crystal & space group & system & functional & Os isomer shift relative to a ¹⁸⁹Ir source [mm/s] \\
\hline
intermetallic OsGa$_{3}$ & P4$_{2}$/mnm, tetragonal & 189Os Mössbauer spectrum & r2SCAN & 0.45 \\